rhombohedral NbMoAl$_{10}$ [R$\bar{3}$, No. 148] by SCAN => electronic density of states near the Fermi level (within about 0.4 eV) 0.210 states/eV per atom
Mo3Ni2 [C2/m] by LAK => electronic density of states near the Fermi level (within about 0.4 eV) 0.601 states/eV per atom
orthorhombic CrWN$_2$ [Pmm2, No. 25] by LAK (remark: doubtful) => electronic density of states near the Fermi level (within about 0.4 eV) 0.664 states/eV per atom
rhombohedral AlBSb$_2$ [R3m, No. 160], neutral point defect B$_{Al}$, simulation box of 28 atoms by DFT-PBEsol => electronic density of states near the Fermi level (within about 0.4 eV) 0.075 states/eV per atom
hexagonal WC [P-6m2], under +0.5% of biaxial strain in the (0001) plane by DFT-PBE => electronic density of states near the Fermi level (within about 0.4 eV) 0.158 states/eV per atom
hexagonal ZrCl$_3$ [P6$_3$/mcm, No. 193], neutral point defect V$_{Zr}$, simulation box of 24 atoms by rev-vdW-DF2 => electronic density of states near the Fermi level (within about 0.4 eV) 0.018 states/eV per atom
orthorhombic Co$_2$NiCu [Pmm2, No. 25] by PW91 => electronic density of states near the Fermi level (within about 0.4 eV) 1.102 states/eV per atom, electron spin polarization in an energy window around E$_F$ -67.57 %, largest atomic spin magnetic moment 1.671 Bohr magnetons
orthorhombic ordered Hf$_{0.5}$Zr$_{0.25}$Ti$_{0.25}$N [Pmmm, No. 47], point defect C$_{N}$ (next to 4 Hf and 2 Ti), with 25% carbon by DFT-PBEsol => electronic density of states near the Fermi level (within about 0.4 eV) 0.312 states/eV per atom
tetragonal InBi [P4/nmm, No. 129], point defect Sn$_{Bi}$, doped with 12.5% tin and biaxially strained by +0.5% in the (001) plane by DFT (LDA) => electronic density of states near the Fermi level (within about 0.4 eV) 0.436 states/eV per atom
tetragonal LiGe [I4$_1$/amd, No. 141], point defect Si$_{Ge}$ (site 1 of 2), with 16.7% silicon by DFT (LDA) => electronic density of states near the Fermi level (within about 0.4 eV) 0.216 states/eV per atom
orthorhombic ZrAg$_5$Sn$_2$ [Pmm2, No. 25], point defect Cd$_{Sn}$ (site 1 of 2), 1 in every 8 substituted by DFT-r2SCAN => electronic density of states near the Fermi level (within about 0.4 eV) 0.403 states/eV per atom
C14 Laves phase LuOs$_2$, point defect Ta$_{Lu}$, with 8.33% tantalum by optB88-vdW => electronic density of states near the Fermi level (within about 0.4 eV) 0.910 states/eV per atom